Formula	Symmetry	Method	Result
GaIrS3 (gallium iridium sulfide)	P21/m	r2SCAN+rVV10	EFG Vzz (Ga) 11.1 ×10²¹ V/m²; asymmetry parameter of the electric field gradient at Ga 0.68; Ga NQCC (absolute value) 45.8 MHz; highest pure quadrupole resonance frequency of gallium 24.6 MHz
intermetallic ScTiZn6	P-6m2	r2SCAN	EFG Vzz (Sc) 1.39 ×10²¹ V/m²; asymmetry parameter of the electric field gradient at Sc 0.00; Sc NQCC (absolute value) 7.37 MHz; highest pure quadrupole resonance frequency of scandium 1.58 MHz; EFG Vzz (Ti) 2.02 ×10²¹ V/m²; asymmetry parameter of the electric field gradient at Ti 0.00
Ba8Sn2Ge (barium tin germanide)	C2/m	r2SCAN	EFG Vzz (Sn) 6.69 ×10²¹ V/m²; asymmetry parameter of the electric field gradient at Sn 0.77; EFG Vzz (Ge) 3.61 ×10²¹ V/m²; asymmetry parameter of the electric field gradient at Ge 0.19; Ge NQCC (absolute value) 17.1 MHz; highest pure quadrupole resonance frequency of germanium 2.84 MHz
Ba2Mg5Ag4	Fmmm	r2SCAN	EFG Vzz (Ba) -3.97 ×10²¹ V/m²; asymmetry parameter of the electric field gradient at Ba 0.93; Ba NQCC (absolute value) 22.6 MHz; highest pure quadrupole resonance frequency of barium 12.9 MHz; EFG Vzz (Ag) 4.16 ×10²¹ V/m²; asymmetry parameter of the electric field gradient at Ag 0.14
CaPr2B10O19	C2	r2SCAN	EFG Vzz (Ca) -3.16 ×10²¹ V/m²; asymmetry parameter of the electric field gradient at Ca 0.44; Ca NQCC (absolute value) 3.12 MHz; highest pure quadrupole resonance frequency of calcium 0.654 MHz
GaN5O14	C2	r2SCAN+rVV10	EFG Vzz (Ga) -2.72 ×10²¹ V/m²; asymmetry parameter of the electric field gradient at Ga 0.04; Ga NQCC (absolute value) 11.3 MHz; highest pure quadrupole resonance frequency of gallium 5.63 MHz
YSc5Mg4	P4/mmm	r2SCAN	EFG Vzz (Y) -2.15 ×10²¹ V/m²; asymmetry parameter of the electric field gradient at Y 0.55
C8H11FN6O7	Cc	r2SCAN+rVV10	EFG Vzz (F) 28.6 ×10²¹ V/m²; asymmetry parameter of the electric field gradient at F 0.09
cubic perovskite silver niobate	-	r2SCAN	EFG Vzz (Ag) 0.00 ×10²¹ V/m²; EFG Vzz (Nb) 0.00 ×10²¹ V/m²; EFG Vzz (O) 0.34 ×10²¹ V/m²; asymmetry parameter of the electric field gradient at O 0.00; O NQCC (absolute value) 0.212 MHz; highest pure quadrupole resonance frequency of oxygen 0.064 MHz
Cr2Na3SbTe6	C2/m	r2SCAN+rVV10	EFG Vzz (Cr) 0.19 ×10²¹ V/m²; asymmetry parameter of the electric field gradient at Cr 0.13; Cr NQCC (absolute value) 0.689 MHz; highest pure quadrupole resonance frequency of chromium 0.346 MHz; EFG Vzz (Sb) 1.17 ×10²¹ V/m²; asymmetry parameter of the electric field gradient at Sb 0.32
intermetallic CaAgZn2Ga2	P-3m1	r2SCAN	EFG Vzz (Ca) -0.22 ×10²¹ V/m²; asymmetry parameter of the electric field gradient at Ca 0.00; Ca NQCC (absolute value) 0.214 MHz; highest pure quadrupole resonance frequency of calcium 0.046 MHz; EFG Vzz (Ag) 0.94 ×10²¹ V/m²; asymmetry parameter of the electric field gradient at Ag 0.00
intermetallic Gd2RuPt	P4/mmm	r2SCAN	EFG Vzz (Gd) 3.04 ×10²¹ V/m²; asymmetry parameter of the electric field gradient at Gd 0.00; Gd NQCC (absolute value) 93.3 MHz; highest pure quadrupole resonance frequency of gadolinium 46.7 MHz; EFG Vzz (Ru) 3.51 ×10²¹ V/m²; asymmetry parameter of the electric field gradient at Ru 0.00
RbPbAlTe3	Cmcm	r2SCAN+rVV10	EFG Vzz (Al) -2.45 ×10²¹ V/m²; asymmetry parameter of the electric field gradient at Al 0.40; Al NQCC (absolute value) 8.67 MHz; highest pure quadrupole resonance frequency of aluminum 2.53 MHz
BaMnPuSe4	P21/m	r2SCAN+rVV10	EFG Vzz (Ba) 5.20 ×10²¹ V/m²; asymmetry parameter of the electric field gradient at Ba 0.10; Ba NQCC (absolute value) 29.7 MHz; highest pure quadrupole resonance frequency of barium 14.9 MHz; EFG Vzz (Mn) 5.75 ×10²¹ V/m²; asymmetry parameter of the electric field gradient at Mn 0.22
Ga2S2Se2Zn	P1	r2SCAN	EFG Vzz (Zn) 1.00 ×10²¹ V/m²; asymmetry parameter of the electric field gradient at Zn 0.26; Zn NQCC (absolute value) 2.96 MHz; highest pure quadrupole resonance frequency of zinc 0.877 MHz
K3NaMg2F9 (potassium sodium magnesium fluoride)	P-3m1	r2SCAN	EFG Vzz (Na) -0.39 ×10²¹ V/m²; asymmetry parameter of the electric field gradient at Na 0.00; Na NQCC (absolute value) 0.969 MHz; highest pure quadrupole resonance frequency of sodium 0.485 MHz; EFG Vzz (Mg) 0.00 ×10²¹ V/m²